Calculated properties

Q: What does DFT-HSE06 give for Ag6GeCrS8 in Pm ((010) plane strained biaxially by +2%, remaining dimensions unchanged)?
A: The computed min. direct gap is 1.038 eV.